First-principles data

| Compound | Case | Theory | Remark | Result |
|---|---|---|---|---|
| amorphous form of Ga2O3 | Ga atom (bonded to 5 O; 2.44 Å from the defect) at interstitial H (charge +1; as a hydroxyl; nearest metals Ga at 2.4 Å, Ga at 2.5 Å, Ga at 3.0 Å, Ga at 3.3 Å and Ga at 3.4 Å) | HSE06 on r2SCAN geometries | such values missed their lab check; a learned potential made the glass | quadrupole coupling C_Q of ⁷¹Ga 12.1 MHz |
| amorphous Ga-Zn oxide (Ga:Zn = 1:1) | Ga atom (bonded to 4 O; 3.69 Å from the defect) at an O vacancy holding two H (charge 0; as two H on metals; the missing O was bonded to 2 Ga and 1 Zn; nearest metals Ga at 1.8 Å, Zn at 1.9 Å, Ga at 2.2 Å, Zn at 3.2 Å and Ga at 3.2 Å) | HSE06 on r2SCAN geometries | such values missed their lab check; a learned potential made the glass | quadrupole coupling C_Q of ⁷¹Ga -12.0 MHz |
| amorphous form of InGaZnO4 | Ga atom (bonded to 4 O; 2.96 Å from the defect) at an O vacancy (charge 0; the missing O was bonded to 1 In, 1 Ga and 1 Zn; nearest metals Zn at 1.6 Å, Ga at 1.9 Å, In at 1.9 Å, Ga at 2.6 Å and Ga at 3.0 Å) | r2SCAN meta-GGA | such values missed their lab check; a learned potential made the glass | quadrupole coupling C_Q of ⁷¹Ga -10.6 MHz; field-gradient asymmetry η 0.65 |
| amorphous In-Ga-Zn oxide (In:Ga:Zn = 2:2:1) | Ga atom (bonded to 5 O at 1.86 to 2.13 Å) (the lower in coupling of 2 such), defect-free, quenched sample 5 | HSE06 on r2SCAN geometries | such values missed their lab check; a learned potential made the glass | quadrupole coupling C_Q of ⁷¹Ga -10.9 MHz |
| amorphous GaZnO_x (Ga/Zn = 2/1) | Ga atom (bonded to 4 O; 3.25 Å from the defect) at interstitial H (charge -1; as a hydroxyl; nearest metals Ga at 2.5 Å, Ga at 2.5 Å, Zn at 2.9 Å, Ga at 3.0 Å and Ga at 3.2 Å) | HSE06 on r2SCAN geometries | such values missed their lab check; a learned potential made the glass; metals trap two of the electrons, and in HSE06 such forms are almost never as stable as charge +1; includes a lasting rearrangement of the glass | quadrupole coupling C_Q of ⁷¹Ga 19.5 MHz |
| amorphous In-Ga oxide (In:Ga = 1:5) | Ga atom (bonded to 4 O at 1.83 to 1.86 Å) (the 3rd highest in coupling of 3 such), defect-free, quenched sample 2 | r2SCAN meta-GGA | such values missed their lab check; a learned potential made the glass | quadrupole coupling C_Q of ⁷¹Ga -18.0 MHz; field-gradient asymmetry η 0.86 |
| non-crystalline In–Ga–Zn oxide with [In]:[Ga]:[Zn] = 2:1:1 | Ga atom (bonded to 4 O; 3.65 Å from the defect) at an O vacancy holding one H (charge +1; as H on metal; the missing O was bonded to 3 In and 1 Ga; nearest metals In at 2.0 Å, Ga at 2.0 Å, In at 2.7 Å, In at 3.3 Å and Ga at 3.6 Å) | r2SCAN meta-GGA | such values missed their lab check; a learned potential made the glass | quadrupole coupling C_Q of ⁷¹Ga 18.3 MHz; field-gradient asymmetry η 0.88 |
| non-crystalline In–Ga–Zn oxide with [In]:[Ga]:[Zn] = 2:3:1 | Ga atom (bonded to 4 O at 1.80 to 1.88 Å), quenched structure 2, no defects | LAK on r2SCAN geometries | such values missed their lab check; a learned potential made the glass | quadrupole coupling C_Q of ⁷¹Ga -15.5 MHz |
| non-crystalline In–Ga–Zn oxide with [In]:[Ga]:[Zn] = 1:1:4 | Ga atom (bonded to 4 O at 1.82 to 1.92 Å), quenched structure 3, no defects | LAK on r2SCAN geometries | such values missed their lab check; a learned potential made the glass | quadrupole coupling C_Q of ⁷¹Ga -16.4 MHz |
| amorphous GaZnO_x (Ga/Zn = 1/5) | Ga atom (bonded to 4 O; 3.09 Å from the defect) at an O vacancy (charge +2; the missing O was bonded to 1 Ga and 2 Zn; nearest metals Zn at 2.3 Å, Zn at 2.6 Å, Zn at 2.7 Å, Zn at 2.7 Å and Ga at 3.1 Å) | r2SCAN meta-GGA | such values missed their lab check; a learned potential made the glass; includes a lasting rearrangement of the glass | quadrupole coupling C_Q of ⁷¹Ga 25.8 MHz; field-gradient asymmetry η 0.72 |
| amorphous InGaO_x (In/Ga = 1/2) | Ga atom (bonded to 4 O at 1.80 to 1.93 Å), quenched structure 2, no defects | r2SCAN meta-GGA | such values missed their lab check; a learned potential made the glass | quadrupole coupling C_Q of ⁷¹Ga 23.8 MHz; field-gradient asymmetry η 0.48 |
| amorphous GaZnO_x (Ga/Zn = 1/2) | Ga atom (bonded to 4 O; 3.91 Å from the defect) at an O vacancy (charge +2; the missing O was bonded to 2 Ga and 2 Zn; nearest metals Ga at 2.1 Å, Zn at 2.4 Å, Zn at 2.8 Å, Ga at 3.0 Å and Zn at 3.4 Å) | r2SCAN meta-GGA | such values missed their lab check; a learned potential made the glass; includes a lasting rearrangement of the glass | quadrupole coupling C_Q of ⁷¹Ga 23.7 MHz; field-gradient asymmetry η 0.49 |